1. Ir(111)-(2×2) with 0.25 ML of O in fcc sites, C atom (in C4H10Al; bonded to 3 H and C; one of 2 alike) of reacted AlEt3 (split into C4H10Al (on Ir and O) and C2H5 (on O)), areal coverage of 0.98 per square nanometer: PBEsol ΔSCF on r²SCAN+rVV10 geometries (remark: not checked against measurements; other products may be lower) core-level C 1s binding-energy shift (relative to C bonded to 3 H and C in gaseous AlEt3, after adding the adsorbate-free surface's work function) -0.66 eV
2. dried amorphous SiO2, with strained, exposed Si and 1.4 free OH per nm², C atom (in C3H5O2; bonded to 3 H and C) of reacted EtCOOH (split into C3H5O2 (on Si) and H (on O)), coverage 0.69 per nm²: PBEsol ΔSCF on r²SCAN+rVV10 geometries (remark: not checked against measurements; one small patch, and a learned potential made the glass; the surface is metastable, as it has a lower form; other products may be lower) core-level C 1s binding-energy shift (relative to C bonded to 3 H and C in gaseous EtCOOH) 0.20 eV
3. amorphous Al2O3 surface at a coverage of 7.2 OH per nm², C atom (bonded to 3 H and Si; C-Si 1.85 Å) of intact adsorbed trimethyl(pyrrolidino)silane, areal coverage of 0.90 per square nanometer: PBEsol ΔSCF on r²SCAN+rVV10 geometries (remark: not checked against measurements; one small patch, and a learned potential made the glass; the surface is metastable, as it has a lower form; a bond of the surface opens) core-level C 1s binding-energy shift (relative to C bonded to 3 H and Si in gaseous SiMe3(NC4H8)) -0.28 eV
4. amorphous HfO2 surface at a coverage of 6.7 OH per nm², C atom (bonded to 3 H and Si; one of 3 alike) of intact adsorbed trimethyl(pyrrolidino)silane, areal coverage of 0.84 per square nanometer: HSE06 ΔSCF on r²SCAN+rVV10 geometries (remark: not checked against measurements; one small patch, and a learned potential made the glass) core-level C 1s binding-energy shift (relative to C bonded to 3 H and Si in gaseous SiMe3(NC4H8)) -0.53 eV
5. pristine (010) facet of Pnma NiSi (smallest lattice constant b), C atom (bonded to O and Mo, and to Ni of the surface) of intact adsorbed Mo(CO)6, areal coverage of 0.89 per square nanometer: r²SCAN ΔSCF on r²SCAN+rVV10 geometries (remark: not checked against measurements; the thin slab distorts; the surface is metastable, as it has a lower form; at best metastable, as a reacted form is lower; a bond of the surface opens) core-level C 1s binding-energy shift (relative to C bonded to O and Mo in gaseous hexacarbonylmolybdenum, after adding the adsorbate-free surface's work function) -3.38 eV, initial-state part of the C 1s shift (relative to C bonded to O and Mo in gaseous hexacarbonylmolybdenum, after adding the adsorbate-free surface's work function) 0.22 eV, final-state (screening) part of the C 1s shift (relative to C bonded to O and Mo in gaseous hexacarbonylmolybdenum, after adding the adsorbate-free surface's work function) -3.60 eV
6. Si(100)-(2×1), with one OH and one H on each dimer, and every OH on the same side of the row, C atom (bonded to 3 H and C; one of 3 alike) of intact adsorbed AlEt3, coverage 0.85 per nm²: PBEsol ΔSCF on r²SCAN+rVV10 geometries (remark: not checked against measurements) core-level C 1s binding-energy shift (relative to C bonded to 3 H and C in gaseous AlEt3) -1.78 eV
7. clean (0001) surface of ruthenium, C atom (bonded to 2 H, N and C) of intact adsorbed BuNH2, areal coverage of 0.99 per square nanometer: r²SCAN ΔSCF on r²SCAN+rVV10 geometries (remark: not checked against measurements) core-level C 1s binding-energy shift (relative to C bonded to 2 H, N and C in gaseous BuNH2, after adding the adsorbate-free surface's work function) -0.29 eV, initial-state part of the C 1s shift (relative to C bonded to 2 H, N and C in gaseous BuNH2, after adding the adsorbate-free surface's work function) 1.99 eV, final-state (screening) part of the C 1s shift (relative to C bonded to 2 H, N and C in gaseous BuNH2, after adding the adsorbate-free surface's work function) -2.28 eV
8. Mo(110) slab with a p(2×1) array of O adatoms in threefold-coordinated hollows (½ monolayer), C atom (bonded to O and Ru, and to 2 Mo of the surface) of intact adsorbed RuCpEt(CO)2, areal coverage of 0.89 per square nanometer: r²SCAN ΔSCF on r²SCAN+rVV10 geometries (remark: not checked against measurements) core-level C 1s binding-energy shift (relative to C bonded to O and Ru in gaseous RuCpEt(CO)2, after adding the adsorbate-free surface's work function) -2.16 eV, initial-state part of the C 1s shift (relative to C bonded to O and Ru in gaseous RuCpEt(CO)2, after adding the adsorbate-free surface's work function) 0.97 eV, final-state (screening) part of the C 1s shift (relative to C bonded to O and Ru in gaseous RuCpEt(CO)2, after adding the adsorbate-free surface's work function) -3.13 eV
9. bare, unpassivated amorphous InGaZnO4, C atom (bonded to 3 H and C; 0.6 Å above the adsorbate-free surface's top heavy atom; one of 2 alike) of intact adsorbed AlEt3, areal coverage of 0.86 per square nanometer: HSE06 ΔSCF on r²SCAN+rVV10 geometries (remark: not checked against measurements; one small patch, and a learned potential made the glass; at best metastable, as a reacted form is lower) core-level C 1s binding-energy shift (relative to C bonded to 3 H and C in gaseous AlEt3) -0.59 eV
10. hydroxylated monoclinic ZrO2(-111), with 4.5 bridging OH per nm², C atom (bonded to H and 2 C) of intact adsorbed hexafluoroacetylacetone (enol), coverage 0.75 per nm²: PBEsol ΔSCF on r²SCAN+rVV10 geometries (remark: not checked against measurements; at best metastable, as a reacted form is lower; a bond of the surface opens) core-level C 1s binding-energy shift (relative to C bonded to H and 2 C in gaseous Hhfac) -2.16 eV
11. clean RuAl(110), C atom (in CF; bonded to F, and to 2 Ru of the surface) of reacted CF2 (split into CF (on Ru) and F (on Al)), areal coverage of 1.00 per square nanometer: RPBE ΔSCF on r²SCAN+rVV10 geometries (remark: not checked against measurements; other products may be lower) core-level C 1s binding-energy shift (relative to C bonded to 2 F in gaseous CF2, after adding the adsorbate-free surface's work function) -7.83 eV
12. wurtzite aluminium nitride [P63mc, No. 186], (Si_Al + C_N) complex, charge 0, atom: C with 1 Si at 1.78 Å and 3 Al at 1.93 to 1.95 Å, part of the defect: PBEsol ΔSCF on r²SCAN geometries (remark: such values missed their lab check) core-level C 1s binding-energy shift (relative to C on N's site at charge -1) 1.20 eV